DFT results

At the harmonic transition-state theory on r²SCAN+rVV10//rev-vdW-DF2 level, the reaction O2* → 2 O* on Rh(111) precovered with 4.0 Cl per nm² (1.01 nm² cell) (remark: the same calculation in rev-vdW-DF2 missed its lab check on clean surfaces' barriers; the slab's lower magnetic state isn't used) shows a log10 of the forward rate constant in s⁻¹ at 200 °C of 10.5, a log10 of the forward rate constant in s⁻¹ at 300 °C of 10.9, a log10 of the forward rate constant in s⁻¹ at 400 °C of 11.2 and a 300 °C reverse rate constant per site at unit coverages, log10(k/s⁻¹) of -9.4.
According to harmonic transition-state theory on r²SCAN+rVV10//rev-vdW-DF2, the elementary step TiI4* + AlH3* → AlH3I* + TiI3* on the Al-terminated (110) surface of γ-TiAl (remark: the same calculation in rev-vdW-DF2 missed its lab check on barriers; the energy of spin polarization is rev-vdW-DF2's; an adsorbed state has a lower form, perhaps behind a barrier; only an estimate, as no saddle converged; the slab's lower magnetic state isn't used; further bonds break past the saddle) has a common logarithm of the rate constant of the forward reaction in s⁻¹ per site, at 200 °C and unit coverages of 12.2, a common logarithm of the rate constant of the forward reaction in s⁻¹ per site, at 300 °C and unit coverages of 12.1 and a common logarithm of the rate constant of the forward reaction in s⁻¹ per site, at 400 °C and unit coverages of 12.0.
According to harmonic transition-state theory on r²SCAN+rVV10//rev-vdW-DF2, CH3CH(CH)NC(CH3)NCH(CH)CH3* → CH3CH(C)NC(CH3)NCH(CH)CH3* + H* on Co(0001) (remark: the same calculation in rev-vdW-DF2 missed its lab check on barriers; its magnetic state may differ from rev-vdW-DF2's) has a log10 of the forward rate constant in s⁻¹ at 200 °C of 4.2, a log10 of the forward rate constant in s⁻¹ at 300 °C of 5.8, a log10 of the forward rate constant in s⁻¹ at 400 °C of 6.9 and a 300 °C reverse rate constant per site at unit coverages, log10(k/s⁻¹) of 9.4.
According to harmonic transition-state theory on RPBE//rev-vdW-DF2, CH2CH* → C2H2* + H* on the Si-terminated TaSi2(10-12) surface has a log10 of the forward rate constant in s⁻¹ at 200 °C of 5.9, a log10 of the forward rate constant in s⁻¹ at 300 °C of 7.1, a log10 of the forward rate constant in s⁻¹ at 400 °C of 7.9 and a 300 °C reverse rate constant per site at unit coverages, log10(k/s⁻¹) of 7.3.
At the harmonic transition-state theory on optB88-vdW//rev-vdW-DF2 level, CI_ad → Cad + I_ad on the (0001) surface of Ru (remark: the same calculation in rev-vdW-DF2 missed its lab check on barriers; no saddle was found on the path) shows a log10 of the forward rate constant in s⁻¹ at 200 °C of 13.0, a log10 of the forward rate constant in s⁻¹ at 300 °C of 13.1, a log10 of the forward rate constant in s⁻¹ at 400 °C of 13.1 and a 300 °C reverse rate constant per site at unit coverages, log10(k/s⁻¹) of -2.5.
According to harmonic transition-state theory on optB88-vdW//rev-vdW-DF2, *CCH2CH2C + *O → *CCH2CHC + *OH on Ir(111) (remark: the same calculation in rev-vdW-DF2 missed its lab check on barriers) has a common logarithm of the rate constant of the forward reaction in s⁻¹ per site, at 200 °C and unit coverages of -4.1, a common logarithm of the rate constant of the forward reaction in s⁻¹ per site, at 300 °C and unit coverages of -1.1, a common logarithm of the rate constant of the forward reaction in s⁻¹ per site, at 400 °C and unit coverages of 1.0 and a 300 °C reverse rate constant per site at unit coverages, log10(k/s⁻¹) of 4.0.
According to harmonic transition-state theory on rev-vdW-DF2, the reaction CH3N* → CH3* + N* on Si-terminated Mo5Si3(110) (remark: this method missed its lab check on barriers) has a log10 of the forward rate constant in s⁻¹ at 200 °C of -9.7, a log10 of the forward rate constant in s⁻¹ at 300 °C of -5.6, a log10 of the forward rate constant in s⁻¹ at 400 °C of -2.7 and a 300 °C reverse rate constant per site at unit coverages, log10(k/s⁻¹) of -4.7.
At the harmonic transition-state theory on rev-vdW-DF2 level, the dissociation step *CH3CH(CH2)NC(CH3)NC(CH2)CH2 → *CH3C(N)NC(CH2)CH2 + *CH3CHCH2 on the (111) facet of Cu (remark: this method missed its lab check on barriers) shows a log10 of the forward rate constant in s⁻¹ at 200 °C of 0.4, a log10 of the forward rate constant in s⁻¹ at 300 °C of 2.8, a log10 of the forward rate constant in s⁻¹ at 400 °C of 4.4 and a 300 °C reverse rate constant per site at unit coverages, log10(k/s⁻¹) of 5.0.